{"formula": "MnThSe3", "sg": "Cmcm", "xc": "r²SCAN", "shear modulus [GPa]": 34, "Young's modulus [GPa]": 87}
{"formula": "KCuMnF6", "sg": "P-42_1m, no. 113", "xc": "GGA-PBE", "energy of formation [eV per atom]": -2.25}
{"formula": "CaY4ON4", "sg": "I4/mmm, no. 139", "xc": "r²SCAN", "energy of formation [eV per atom]": -2.19}
{"formula": "CsFeSi2O6", "sg": "P1, no. 1", "xc": "r2SCAN+U", "volume [Å³ per atom]": 16.1}
{"formula": "HfTi2Nb5P", "sg": "Cmcm, no. 63", "case": "no spin", "xc": "r²SCAN", "calculated band gap [eV]": 0.00}
{"formula": "MnPO4", "sg": "P21/c", "xc": "r2SCAN+U+rVV10", "net moment [μB per atom]": 0.00}
{"formula": "LiCrO2", "sg": "Fd-3m, no. 227", "xc": "a test of r2SCAN+U's magnetic order (no splitting calculated)", "mean altermagnetic splitting in HSE06 [eV]": 0.000}
{"formula": "MoO3", "sg": "P4/nmm", "xc": "r2SCAN+rVV10", "density [g/cm³]": 4.26, "energy above competing phases [meV/atom]": 40, "cohesive energy [eV/atom]": 5.69, "lab value": "MoO3 (Pnma): density 4.69 g/cm³ (298 K); MoO3 (rhombic, Pnma): cohesive energy 5.5367 eV per atom (0 K)"}